{"compound": "KHCl2", "space_group": "R-3m", "method": "LDA", "lowest optical phonon at the zone centre (negative if imaginary) [cm⁻¹]": 104.1}
{"compound": "HfPdNiAl", "space_group": "P3̄m1", "method": "SevenNet-0 (machine-learned potential)", "volume [Å³ per atom]": 15.9}
{"compound": "ScTaMn₄", "space_group": "P4/mmm", "method": "PET-OMat-S (machine-learned potential)", "lowest optical phonon at the zone centre (negative if imaginary) [cm⁻¹]": 108.0}
{"compound": "Y₂MnPt₄As₃", "space_group": "P4̄m2", "method": "PBEsol", "energy of formation [eV per atom]": -0.76}